DFT results

Task: estimate the PET-MAD-S 1.6 (machine-learned potential) result for an atomically thin sheet of Ge2SSe (+1.2% equibiaxial in-plane strain) (remark: doubtful: it relaxed to a cell whose proportions differ from the given one's by over 8%).
Answer: lowest optical phonon at the zone centre (negative if imaginary) 89.71 cm⁻¹

Q: What does LDA give for AlGaLa2O6 (No. 123)?
A: The lowest optical phonon at the zone centre (negative if imaginary) is 84.47 cm⁻¹.